DFT results

compound & space group & case & theory & remark & result \\
\hline
rubidium iridium oxide Rb₄IrO₄ & No. 12 & on the lattice of Cs4IrO4 & vdW-DF-C09 & - & largest atomic spin magnetic moment 1.559 μB \\
intermetallic Ti₂Ru₃RhAl₂ & No. 119 & - & DFT-PBEsol & - & room-temperature resistivity 17 micro-ohm cm \\
ordered Cd₀.₇₅Zn₀.₂₅Se₀.₂₅Te₀.₇₅ & No. 160 & -1.5% biaxial strain in the (10-10) plane & SevenNet-0 (machine-learned potential) & - & atomic volume 33 Å³ per atom \\
MgPbHg2S4 & Cm & - & DFT (LDA) & doubtful: the gap is so narrow that the bands may be inverted & reciprocal of the direction-averaged inverse hole effective mass 0.828 m_0 \\
Al2Rh & C2/m & - & DFT-PBEsol & - & ΔHf -0.6 eV atom⁻¹ \\
rhombohedral double perovskite Ba₂BiSbO₆ & - & - & DFT-r2SCAN & without LO-TO splitting & top zone-centre optical mode 685 cm⁻¹ \\
ZrSnS₂Se₂ & No. 164 & - & r²SCAN+rVV10 & - & ΔHf -1.1 eV atom⁻¹ \\
niobium nickel germanide NbNiGe & No. 186 & on the lattice of ZrNiGe & DFT-PBEsol & - & room-temperature resistivity 119 micro-ohm cm \\